DFT results

With ωB97M-V//ωB97X-D3(BJ), we obtain for gaseous InFBr2 (name: dibromofluoroindium) a Br 4p weight in the hole orbital created by vertical ionization of 97 % and an rms radius of the hole orbital for vertical ionization of 1.7 Å. With ωB97M-V//ωB97X-D3(BJ), we obtain for gaseous BrCl (name: bromine monochloride) a Br 4p weight in the hole orbital created by vertical ionization of 64 %, a Cl 3p weight in the hole orbital created by vertical ionization of 36 % and an rms radius of the hole orbital for vertical ionization of 1.6 Å. Calculations on gaseous InBr3(PMe3) (name: tribromo(trimethylphosphine)indium) with ωB97M-V//ωB97X-D3(BJ) yield a Br 4p weight in the hole orbital created by vertical ionization of 55 %, a P 3p weight in the hole orbital created by vertical ionization of 27 %, a C 2p weight in the hole orbital created by vertical ionization of 5 %, a P 3s weight in the hole orbital created by vertical ionization of 5 %, a H 1s weight in the hole orbital created by vertical ionization of 4 % and an rms radius of the hole orbital for vertical ionization of 2.7 Å. Calculations on gaseous SbClBr2 (name: dibromochloroantimony) with ωB97M-V//ωB97X-D3(BJ) yield a Br 4p weight in the hole orbital created by vertical ionization of 50 %, a Sb 5p weight in the hole orbital created by vertical ionization of 20 %, a Sb 5s weight in the hole orbital created by vertical ionization of 15 %, a Cl 3p weight in the hole orbital created by vertical ionization of 13 % and an rms radius of the hole orbital for vertical ionization of 2.3 Å.